First-principles data

| Compound | Symmetry | Case | Functional | Result |
|---|---|---|---|---|
| NaSr<sub>4</sub>B<sub>3</sub>N<sub>6</sub> | Im-3m, #229 | neutral B self-interstitial (B<sub>i</sub>), pure-element reservoirs, 28-atom supercell | r2SCAN+D3(BJ)-ATM | formation energy E<sub>f</sub> 3.53 eV |
| Y<sub>2</sub>NiPd<sub>7</sub>P<sub>4</sub> | P-1, #2 | close dopant pair | r2SCAN+SOC | density of states N(E) averaged over approximately E<sub>F</sub> ± 0.4 eV 0.396 states/eV per atom |
| Cd<sub>4</sub>Zn<sub>3</sub>Te<sub>7</sub> | R3m, #160 | - | r2SCAN meta-GGA | a-axis length 4.493 angstrom; c-axis lattice parameter 77.65 angstrom |
| Pb<sub>3</sub>Sn<sub>3</sub>SeTe<sub>5</sub> | P2/m, #10 | (110) facet, d<sub>slab</sub> = 7.7 Å | HISS | computed electronic band gap 1.08 eV |